Calculated properties

Calculations on V2TiHfO8 (#71) with PBE (remark: doubtful) yield an electronic density of states near the Fermi level (within about 0.4 eV) of 0.444 states/eV per atom and a spin polarisation near the Fermi level of 97.50 %.